First-principles data

formula, space group, case, functional, remark, result
4H-SiC, "P6₃mc, hexagonal", "S-vacancy pair (S(C)–v(Si)), hk pair with h on the C sublattice and k on the Si sublattice, net magnetic moment 2 μB when the charge is 0 and 1 μB when it is -1", HISS, the spin is unsure; this method missed its lab check, transition level ε(0/1-) measured from the VBM 2.21 eV; transition level ε(0/1-) measured down from the CBM 1.47 eV
wurtzite GaN, P63mc, "Ca on Ga's site next to P on N's site, net spin 0 μB at charge +3 and 1 μB at charge +2, in a metastable form at charge +2", DFT-HSE06, it has rearranged away from the named sites; one charge is never the lowest (negative U); the same atoms are lower as another defect, transition level ε(3+/2+) measured from the VBM 0.75 eV; transition level ε(3+/2+) measured down from the CBM 2.46 eV
Cu2O, Pn-3m, "N on O's site, net spin 2 μB at charge +1 and 1 μB at charge 0", DD-r2SCAN, -, transition level ε(1+/0) measured from the VBM 0.13 eV; transition level ε(1+/0) measured down from the CBM 2.02 eV
interstitial Zn in amorphous HfO₂, -, "cell average, taking the minimum-energy configuration from each cell", HSE06 on r2SCAN geometries, "not checked against measurements; a learned potential made the glass; charge or spin leaves the guest in some cells; a charge between them is left out, as it didn't stay on the guest", transition level ε(2+/0) measured from the VBM 4.04 eV
ordered Mg₀.₇₅Cd₀.₂₅Te, "P-43m, cubic", "Al interstitial (Alᵢ), ordered alloy", r2SCAN+rVV10 with HSE06 band edges, "a lower state may be missing; spin-orbit coupling matters here, and is left out; an unsure finite-size correction; the host's gap may be too narrow", transition level ε(3+/1+) measured from the VBM 1.14 eV; transition level ε(3+/1+) measured down from the CBM 1.61 eV
zinc blende BN, -, "missing N atom (v(N)), N↑ − N↓ equivalent to 0 μB at q = +1 and 1 μB at q = 0", DFT-r2SCAN, this method missed its lab check, transition level ε(1+/0) measured from the VBM 3.98 eV; transition level ε(1+/0) measured down from the CBM 1.01 eV
interstitial Co in amorphous Ta₃N₅, -, "cell average, taking the minimum-energy configuration from each cell", DD-PBE0 on r2SCAN geometries, not checked against measurements; a learned potential made the glass, transition level ε(2+/1+) measured from the VBM 1.50 eV
MgZnSe2, P-4m2, "Au on Zn's site, an ordered alloy", DD-RSH-CAM, "spin-orbit coupling matters here, and is left out; less sure for a partly filled d or f shell; this method missed its lab check", transition level ε(1+/0) measured from the VBM 0.62 eV; transition level ε(1+/0) measured down from the CBM 3.13 eV; transition level ε(0/1-) measured from the VBM 1.33 eV; transition level ε(0/1-) measured down from the CBM 2.42 eV
α-Al₂O₃, -, "C-Ca pair (C(Al)–Ca(Al)), most stable geometry for each charge state", DFT-HSE06, not checked against measurements, "transition level ε(0/1-) measured from the VBM 5.26 eV; pressure derivative of the (0/-1) level position above the valence-band maximum 8 meV/GPa; pressure dependence of the (0/-1) level depth below EC, d(EC − ET)/dP 43 meV/GPa"
AlN, -, "substitutional Mo on the Al site (Mo(Al)), N↑ − N↓ equivalent to 3 μB at q = 0 and 4 μB at q = -1, higher-lying local minimum at q = 0", DD-r2SCAN, -, transition level ε(0/1-) measured from the VBM 4.78 eV; transition level ε(0/1-) measured down from the CBM 1.87 eV
zircon-type HfSiO₄, -, "Al-H pair (Al(Si)–Hᵢ), most stable geometry for each charge state", DD-r2SCAN, the pair may not be bound; not checked against measurements, "transition level ε(0/2-) measured from the VBM 6.13 eV; pressure derivative of the (0/-2) level position above the valence-band maximum 10 meV/GPa; pressure dependence of the (0/-2) level depth below EC, d(EC − ET)/dP 14 meV/GPa"
ordered Hf₀.₅Zr₀.₅O₂, "Pc, monoclinic", "Sc-Y pair (Sc(Hf)–Y(Hf)), ordered alloy, lowest-energy configuration for each charge state", DD-r2SCAN, the pair may not be bound; its two charges lie on unlike sites or axes; not checked against measurements, "transition level ε(0/2-) measured from the VBM 1.24 eV; pressure derivative of the (0/-2) level position above the valence-band maximum -11 meV/GPa; pressure dependence of the (0/-2) level depth below EC, d(EC − ET)/dP 25 meV/GPa"